Computed values

Q: What does DFT-PBEsol give for cubic perovskite CsCdF3 in Pm-3m (-1% biaxial strain in the (001) plane) (remark: doubtful)?
A: The hole mass (harmonic mean over directions) is 0.927 m_e.

Q: What does DFT-PBE give for AlGa2N3 in P3m1, trigonal (+3% biaxial strain parallel to (0001))?
A: The hole mass (harmonic mean over directions) is 0.440 m_e, the energy relative to the unstrained cell is 25.12 meV/atom and the mean in-plane stress, positive in tension is 11.51 GPa.

Q: What does PBE+D3(BJ) give for GaSrSiH in P3m1, trigonal (-2% biaxial strain parallel to (0001))?
A: The hole mass (harmonic mean over directions) is 0.666 m_e.

Q: What does r2SCAN+D3(BJ) give for Be2CaP2 in P-3m1, trigonal (lattice fixed to that of CaBe2As2)?
A: The hole mass (harmonic mean over directions) is 0.292 m_e.

Q: What does DFT-PBEsol give for cubic GaAs?
A: The hole mass (harmonic mean over directions) is 0.060 m_e.
In experiments on GaAs (F-43m), the hole mass is 0.47 m_e (zincblende, 300 K).

Q: What does DFT (LDA) give for Zr2N2S in P-3m1, trigonal (-1% biaxial strain parallel to (0001))?
A: The hole mass (harmonic mean over directions) is 0.406 m_e.

Task: estimate the DFT-PBEsol result for ordered Ga0.5Al0.5N in P3m1, trigonal (+1% biaxial strain parallel to (11-20)).
Answer: hole mass (harmonic mean over directions) 0.577 m_e, shear modulus (Hill average) 111.8 GPa, Young's modulus (Hill average) 279.2 GPa, energy relative to the unstrained cell 2.525 meV/atom and mean in-plane stress, positive in tension 3.931 GPa

Task: estimate the DFT-PBEsol result for NaLi2Rh3O6 in C2/m (remark: doubtful).
Answer: hole mass (harmonic mean over directions) 3.956 m_e